Calculated properties

compound & case & method & remark & E$_{des}$ of the gaseous product [eV] \\
\hline
a-SiO$_{2}$ with a surface Si-CH$_{3}$ concentration of 4.1 × 10¹⁴ cm⁻² & etch step (*O)2Si(CH3)2 + HF(g) + H2O(g) → (*O)SiF(CH3)2 + *OH + H2O(g) (HF breaking the Si-O back bond, with H2O as the proton's relay), reacting Si: initial d(Si-O) = 1.64, 1.65 Å, d(Si-C) = 1.84, 1.85 Å, 1.65 Å bond broken, 1.45 nm² supercell & r2SCAN+rVV10 & not checked against measurements; a better way to the gas may need less; may include the release of crowding strain; one patch of a glass that a learned potential made; one site of one small amorphous model & 0.24 \\